Computed values

Q: What does r²SCAN give for MgTiSiO5 (P1, no. 1)?
A: The hydrostatic bulk modulus is 91.1 GPa.

Task: estimate the r²SCAN+U result for Mg3Mn3(AsO4)4 (P21/c, no. 14).
Answer: net moment 0.00 μB per atom

Task: estimate the r²SCAN result for Nb6PtAg (Pm-3, no. 200).
Answer: permittivity at 633 nm (ε1) -7.0 and permittivity at 633 nm (ε2) 32

Q: What does r²SCAN give for FeCoPt2 (P4/mmm, no. 123)?
A: The absorption of a small sphere in water (400 to 700 nm) is 11 μm²/μm³ and the absorption of a small sphere in water (700 to 1350 nm) is 4.5 μm²/μm³.